First-principles data

rock-salt scandium monosulfide in Fm-3m, #225, (111) surface plane, S termination above Sc and, on the other side, Sc termination above S by DFT (r2SCAN) => mean surface energy 1.41 J/m², mean tensile surface stress averaged over directions 0.7 N/m
orthorhombic perovskite sodium magnesium fluoride, (100) surface plane, 2 F termination above Na by DFT (r2SCAN) => filled surface states above valence top 0.84 eV, empty surface states below conduction bottom 0.29 eV, tensile surface stress averaged over directions 0.3 N/m
Aurivillius-phase barium bismuth tantalate in I4/mmm, #139, (101) surface plane, half a plane of O termination above TaO, O and O, from the bulk band edges by DFT (r2SCAN) => ionization potential 6.21 eV
ordered KMgAs0.5P0.5 in P4mm, #99, self-trapped hole (STH) by r2SCAN+rVV10 (remark: no self-trapped carrier was found) => trapping energy 0.00 eV
Ca4P2O in I4/mmm, #139, (101) surface plane, CaO termination above Ca, from the bulk band edges by hybrid DFT (HSE06) => electron affinity 0.78 eV
Y4Zr3O12 in P-1, Mg on Y's site, site 2i at 0.3 0.13 0.61 by r2SCAN with HSE06 band edges (remark: further charges may be stable) => unpaired electrons (charge +2) 1, unpaired electrons (charge 0) 1, unpaired electrons (charge -1) 0.00
lithium fluoride, Vac_Li migration, q = -1 by DFT (r2SCAN) => migration barrier (one hop, over the shortest distance, 2.82 Å) 0.69 eV
Pb6CdTeO10 in C2221, (110) surface, ending in Pb over half a plane of Pb2O2 and O, from the bulk band edges by hybrid DFT (HSE06) => electron affinity 2.48 eV
InAl2As3 in Cc, #9, O incorporated on the As sublattice (O_As), site 4a at 0.14 0.09 0.39 by r2SCAN+rVV10 with HSE06 band edges => emission width at 300 K (electron capture at charge +1) 0.40 eV
β-tantalum oxynitride in P2_1/c, #14, Vac_O migration, ion charge: -2, path: the easiest by HSE06 on a learned potential's paths => migration barrier 1.14 eV
BaTe2 in I4/mcm, (110) surface, ending in half a plane of Te over Te, from the bulk band edges by hybrid DFT (HSE06) => ionization potential 4.85 eV
BaPr2Sc2O7 in P4_2/mnm, #136, H interstitial (H_i), in the growth that favours it most by r2SCAN with HSE06 band edges (remark: further charges may be stable) => formation energy with Fermi level in mid gap 0.73 eV
PdS0.5Se0.5 in P4_2/m, #84, randomly mixed alloy by hybrid DFT (HSE06) => calculated band gap 0.49 eV
Fe0.375Ga0.625P in F-43m, #216, randomly mixed alloy by DFT (r2SCAN) => mean nearest neighbour distances (Ga–P) 2.36 Å, mean nearest neighbour distances (Fe–P) 2.32 Å
hexagonal zinc sulfide, native S interstitial (S_i) by r2SCAN with HSE06 band edges => unpaired electrons (charge +2) 0.00, unpaired electrons (charge +1) 1, unpaired electrons (charge 0) 0.00, unpaired electrons (charge -2) 0.00
CaGa4 in C2/m, #12, dilute Si dopant by DFT (r2SCAN) (remark: it replaces Ga) => heat of solution at saturation 0.46 eV, change of volume -0.7 Å³ per solute atom